## the gas-phase dissociation Ti(SiH3)(OMe)3⁻ → Ti(OMe)3 + SiH3⁻
ωB97M-V//ωB97X-D3(BJ) results
remark: not checked against measurements
dissociation energy (T = 0 K): 1.54 eV

## gas-phase dissociation n-C3F7OCF=CF2⁺ → n-C3F7 + CF2CFO⁺, parent molecule: perfluoro(propyl vinyl ether)
ωB97M-V//ωB97X-D3(BJ) results
remark: not checked against measurements
dissociation energy (T = 0 K): 2.31 eV

## gas-phase dissociation InMeEt⁻ → InEt + CH3⁻
ωB97M-V//ωB97X-D3(BJ) results
remark: not checked against measurements
dissociation energy (T = 0 K): 2.38 eV

## the gas-phase dissociation TaF5(AsH3)⁻ → TaF5⁻ + AsH3
ωB97M-V//ωB97X-D3(BJ) results
remark: not checked against measurements
dissociation energy (T = 0 K): 0.15 eV

## TiBr⁻ + Br dissociation channel of isolated TiBr₂⁻
ωB97M-V//ωB97X-D3(BJ) results
remark: not checked against measurements; a ground state's spin is unsure
dissociation energy (T = 0 K): 4.47 eV

## gas-phase dissociation HfCp2F⁺ → HfCpF + Cp⁺
ωB97M-V//ωB97X-D3(BJ) results
remark: not checked against measurements; spin-contaminated
dissociation energy (T = 0 K): 7.00 eV

## gas-phase dissociation GeCl(NMe2)2⁻ → Ge(NMe2)2 + Cl⁻
ωB97M-V//ωB97X-D3(BJ) results
remark: not checked against measurements
dissociation energy (T = 0 K): 1.10 eV

## gas-phase dissociation MoCl2(NCMe)2⁺ → MoCl(NCMe)2 + Cl⁺, NCMe: acetonitrile
ωB97M-V//ωB97X-D3(BJ) results
remark: not checked against measurements
dissociation energy (T = 0 K): 11.42 eV